Calculated properties

K2AgTaS4 (Fddd) by DFT-r2SCAN => electronic permittivity by r2SCAN 4.02
β-dipotassium carbonate by DFT-r2SCAN => electronic permittivity by r2SCAN 2.25
K4BeBi2 (R-3m) by DFT-r2SCAN => electronic permittivity by r2SCAN 4.93